{"formula": "orthorhombic sodium peroxide (NaO)", "sg": "Cmce", "case": "(110) facet, 10.7 Å film", "xc": "HSE06 hybrid DFT", "surface energy [J/m²]": 0.56}
{"formula": "tetragonal YSc2N3(100) slab", "sg": "P4/nmm", "case": "6.5 Å film", "xc": "MACE-MPA-0 (machine-learned potential)", "surface energy [J/m²]": 1.93}